First-principles data

When a-Al–Si–Ti–O–N (23.3 at.% Al, 15.5 at.% Si, 2 at.% Ti, 37.3 at.% O and 21.9 at.% N) is calculated with r2SCAN (remark: a learned potential made the glass), the computed bandgap energy with band tails included is 1.962 eV. We ran HSE06 on a-Al₂₁.₁Si₁₂Y₂.₆Sc₁.₉O₆₂.₄ (remark: a learned potential made the glass) and found that its computed bandgap energy with band tails included is 5.560 eV. We ran r2SCAN on a-Al₁₇.₆Ta₁₁.₆Si₃.₅Sr₂.₅O₆₄.₉ (remark: a learned potential made the glass) and found that its computed bandgap energy with band tails included is 3.784 eV. When a-Si₁₉.₃Sr₁₅.₈Ti₃.₅O₆₁.₄ is calculated with HSE06 (remark: a learned potential made the glass), the computed bandgap energy with band tails included is 4.620 eV. We ran HSE06 on a-Si–Sc–O–N (31.9 at.% Si, 6.1 at.% Sc, 40.3 at.% O and 21.7 at.% N) (remark: a learned potential made the glass) and found that its computed bandgap energy with band tails included is 4.571 eV. We ran HSE06 on a-Si–Sr–Ta–O–N (18.7 at.% Si, 16.3 at.% Sr, 4.8 at.% Ta, 49.4 at.% O and 10.8 at.% N) (remark: a learned potential made the glass) and found that its computed bandgap energy with band tails included is 4.563 eV. When a-Al–Si–La–O–N (18.2 at.% Al, 17 at.% Si, 5.3 at.% La, 39.9 at.% O and 19.6 at.% N) is calculated with HSE06 (remark: a learned potential made the glass), the computed bandgap energy with band tails included is 4.286 eV. We ran HSE06 on amorphous Al74Si19Ti7 oxide (remark: a learned potential made the glass) and found that its computed bandgap energy with band tails included is 4.298 eV.